Simulation summary

B-Ta2O5 [C2/c], S on O's site, on the 4e site with 2 Ta neighbours at a mean 1.91 Å, with the pure elements as reservoirs by HSE (remark: an unsure finite-size correction; not checked against measurements) => formation energy (charge +6, Fermi level at VBM) -9.23 eV
bixbyite In2O3, Hf(In), on the 24d site with 6 O neighbours at a mean 2.19 Å, in the growth that favours it most, with chemical potentials relative to the elements of -5.26 eV for Hf and -0.02 eV for In by r²SCAN with HSE06 band edges (remark: not checked against measurements) => formation energy (charge +1, Fermi level at VBM) -2.84 eV, formation energy for EF in the middle of the band gap -1.54 eV
α-GeTe [R3m], O(Te), in the growth that favours it most, with chemical potentials relative to the elements of -2.85 eV for O and -0.08 eV for Te by r²SCAN+rVV10 with HSE06 band edges (remark: not checked against measurements) => formation energy (charge 0, Fermi level at VBM) 1.75 eV, formation energy (charge -1, Fermi level at VBM) 2.50 eV, formation energy for EF in the middle of the band gap 1.75 eV
cubic CeO2, B(Ce), with chemical potentials relative to the elements of 0 eV for B and 0 eV for Ce by r²SCAN with HSE06 band edges (remark: not checked against measurements) => formation energy (charge +3, Fermi level at VBM) 3.61 eV, formation energy (charge +2, Fermi level at VBM) 5.93 eV, formation energy (charge +1, Fermi level at VBM) 7.00 eV, formation energy (charge 0, Fermi level at VBM) 8.51 eV, formation energy (charge -1, Fermi level at VBM) 9.41 eV, formation energy for EF in the middle of the band gap 7.59 eV
h-BN [P63/mmc], C(B), in the growth that favours it most, with chemical potentials relative to the elements of 0 eV for C and -1.77 eV for B by r²SCAN+rVV10 with HSE06 band edges (remark: not checked against measurements) => formation energy (charge +1, Fermi level at VBM) -0.81 eV, formation energy (charge 0, Fermi level at VBM) 2.66 eV, formation energy (charge -1, Fermi level at VBM) 7.96 eV, formation energy for EF in the middle of the band gap 1.95 eV
2H-WSe2, As(i), in the growth that favours it most, with chemical potentials relative to the elements of 0 eV for As by r²SCAN+rVV10 with HSE06 band edges (remark: a lower state may be missing; not checked against measurements) => formation energy (charge +3, Fermi level at VBM) 3.95 eV, formation energy (charge +2, Fermi level at VBM) 3.89 eV, formation energy (charge +1, Fermi level at VBM) 4.21 eV, formation energy (charge 0, Fermi level at VBM) 4.36 eV, formation energy (charge -1, Fermi level at VBM) 4.72 eV, formation energy for EF in the middle of the band gap 3.97 eV
hexagonal CdS, Ni(Cd), in the growth that favours it most, with chemical potentials relative to the elements of -0.13 eV for Ni and -0.65 eV for Cd by r²SCAN+rVV10 with HSE06 band edges (remark: not checked against measurements) => formation energy (charge +2, Fermi level at VBM) 1.07 eV, formation energy (charge +1, Fermi level at VBM) 0.27 eV, formation energy (charge 0, Fermi level at VBM) 0.73 eV, formation energy (charge -1, Fermi level at VBM) 2.89 eV, formation energy for EF in the middle of the band gap 0.73 eV
zinc-blende InP [F-43m], interstitial Ar, in the growth that favours it most, with chemical potentials relative to the elements of 0 eV for Ar by r²SCAN+rVV10 with HSE06 band edges (remark: a lower state may be missing; not checked against measurements) => formation energy (charge 0, Fermi level at VBM) 3.72 eV, formation energy for EF in the middle of the band gap 3.72 eV
YAl3N4 [Cm], Cu(Al), an ordered alloy, on the 2a site with 4 N neighbours at a mean 1.96 Å, in the growth that favours it most, with chemical potentials relative to the elements of 0 eV for Cu and -2.23 eV for Al by r²SCAN with HSE06 band edges (remark: the host itself is unstable; the chemical potentials are unsure; an unsure finite-size correction; not checked against measurements) => formation energy (charge +4, Fermi level at VBM) 0.70 eV
GaAl7N8 [Cm], Mo on Ga's site, an ordered alloy, in the growth that favours it most, with chemical potentials relative to the elements of -0.16 eV for Mo and -0.27 eV for Ga by r²SCAN with HSE06 band edges (remark: not checked against measurements) => formation energy (charge +2, Fermi level at VBM) -1.88 eV, formation energy (charge +1, Fermi level at VBM) -0.14 eV, formation energy (charge 0, Fermi level at VBM) 3.76 eV, formation energy (charge -1, Fermi level at VBM) 8.08 eV, formation energy (charge -2, Fermi level at VBM) 13.18 eV, formation energy for EF in the middle of the band gap 2.47 eV
anatase TiO2 [I41/amd], Ag(i), in the growth that favours it most, with chemical potentials relative to the elements of 0 eV for Ag by r²SCAN with HSE06 band edges (remark: a lower state may be missing; not checked against measurements) => formation energy (charge +3, Fermi level at VBM) -3.61 eV, formation energy (charge +2, Fermi level at VBM) -1.93 eV, formation energy (charge +1, Fermi level at VBM) 0.02 eV, formation energy for EF in the middle of the band gap 1.70 eV
hexagonal InN, Sb(In), with chemical potentials relative to the elements of -0.5 eV for Sb and 0 eV for In by r²SCAN with HSE06 band edges (remark: an unsure finite-size correction; not checked against measurements) => formation energy (charge +2, Fermi level at VBM) -1.12 eV, formation energy for EF in the middle of the band gap -0.44 eV
sinoite (Si2ON2), P(i), in the growth that favours it most, with chemical potentials relative to the elements of 0 eV for P by r²SCAN with HSE06 band edges (remark: a lower state may be missing; an unsure finite-size correction; not checked against measurements) => formation energy (charge +3, Fermi level at VBM) 0.08 eV, formation energy (charge +2, Fermi level at VBM) 0.65 eV, formation energy (charge -3, Fermi level at VBM) 19.67 eV
romarchite (SnO), Mo(Sn), in the growth that favours it most, with chemical potentials relative to the elements of -0.61 eV for Mo and 0 eV for Sn by r²SCAN+rVV10 with HSE06 band edges (remark: an unsure finite-size correction; the defect may not keep this charge in a larger cell; not checked against measurements) => formation energy (charge -1, Fermi level at VBM) 3.68 eV
bixbyite Y2O3, B(i), in the growth that favours it most, with chemical potentials relative to the elements of -0.16 eV for B by r²SCAN with HSE06 band edges (remark: a lower state may be missing; not checked against measurements) => formation energy (charge +3, Fermi level at VBM) -8.47 eV, formation energy (charge +1, Fermi level at VBM) -0.75 eV, formation energy (charge 0, Fermi level at VBM) 3.76 eV, formation energy (charge -1, Fermi level at VBM) 8.68 eV
cubic BAs, Al(i), in the growth that favours it most, with chemical potentials relative to the elements of -1.25 eV for Al by r²SCAN with HSE06 band edges (remark: a lower state may be missing; not checked against measurements) => formation energy (charge +2, Fermi level at VBM) 6.03 eV, formation energy (charge +1, Fermi level at VBM) 6.98 eV, formation energy for EF in the middle of the band gap 7.86 eV